When H3O⁺-promoted hydrolysis of the Si–H bond of SiF3-H in aqueous acid (with 3 extra explicit water molecules and 1 M etchant, via an associative route) is calculated with ωB97M-V/C-PCM//B3LYP-D4 (remark: this method missed its lab check; the change with temperature is unreliable; probably too high, as the hydronium must stay beside the bond), the log10 of the Eyring rate constant per bond (s⁻¹) at 80 °C and 1 M etchant is -6.1 and the log10 of the Eyring rate constant per bond (s⁻¹) at 160 °C and 1 M etchant is -4.5.
We ran PBEsol ΔSCF on r2SCAN+rVV10 geometries on an O atom (in CO; bonded to C) of the adsorbed product of the step CoCp(CO)2 → Co(C5H5)(CO)* + CO* on bare (100)-oriented copper surface (0.99 nm⁻² coverage) (remark: its lab check passed, but had no case like this; the product may have lower forms) and found that its binding energy of the O 1s photoemission line (zero at the Fermi level, calibrated using one measured line) is 531.23 eV.
We ran LAK on r2SCAN geometries on S-substituted 4H-SiC (P63mc, 2.78% of C atoms replaced, dopant density 1.3×10²¹ cm⁻³) (periodic array of neutral dopants, hexagonal site beside 4 Si, at the undoped r2SCAN lattice, site symmetry m, no SOC) (remark: not checked against measurements; another form is close in energy, and other methods may prefer it) and found that its computed mean height above the valence band edge of the impurity band in the forbidden gap is 2.20 eV, its computed lower edge of the in-gap impurity band relative to the VBM is 1.93 eV, its computed maximum energy of the in-gap impurity band (IB), referenced to E_v is 2.42 eV, its occupancy of the in-gap impurity band is 100 %, its degree of localisation on S of the impurity band in the gap is 3 % and its contribution of the atoms neighboring S to the in-gap impurity band is 24 %.
We ran HSE06 on r2SCAN geometries on F-43m BP with [Ge_P] = 1.3×10²¹ cm⁻³ (3.12% of P sites) (neutral dopants arranged periodically, fixed undoped r2SCAN cell, without spin-orbit interaction) (remark: not checked against measurements) and found that its doping-induced valence band edge shift (aligned at the host cores) is 0.235 eV, its band-unfolding weight of the VBM state is 92 %, its fraction of the valence band edge state on germanium is 5.8 %, its E_C(doped) − E_C(undoped) with the host cores aligned is 0.074 eV, its remaining spectral weight at the bottom of the conduction band is 99 % and its Ge-projected weight of the conduction-band edge is 1.1 %.